Computed values

At the transition-state theory on HSE06-D3(BJ)//r2SCAN+rVV10 (no better than guessing on published processes) level, the initial uptake of SiH4 with no inhibitor on bare Si0.5Ge0.5(100), with buckled dimers (p(2×2)) versus amorphous SiO2 with 4.1 OH per nm² (precursor at 10 Pa) (remark: r2SCAN+rVV10 missed its lab check on sticking probabilities; first steps on ideal surfaces, not a film's selectivity; one patch of a glass that a learned potential made; the slab has a lower form; this approach missed its lab check on selectivity) shows a log10 of the uptake rate on bare SiGe over that on SiO2 (400 °C) of 9.6 and a log10 of the uptake rate on bare SiGe over that on SiO2 (500 °C) of 8.0.